DFT results

orthorhombic Hf1 O8 Ti1 Zr2 in #65, neutral O vacancy (V_O) (next to 1 Ti and 2 Zr), 24-atom host supercell, chemical potentials taken from the elemental phases / DFT (PBE) (remark: doubtful: it includes the strain energy of another functional's geometry) / formation energy: 6.31 eV
tetragonal Ge2 Hf1 O8 Zr1 in #82, neutral Ge vacancy (V_Ge) (site 2 of 2), 24-atom host supercell, chemical potentials taken from the elemental phases / MACE-MPA-0 (machine-learned potential) / formation energy: 10.40 eV
NiIn2 in Fm-3m, neutral In vacancy, 24-atom cell, Ni-rich / DFT (r2SCAN) / formation energy: 1.76 eV
Mg3Zn5O8 in Amm2, neutral Mg vacancy (site 2 of 2), 32-atom cell, from the pure elements / DFT-LDA / formation energy: 8.66 eV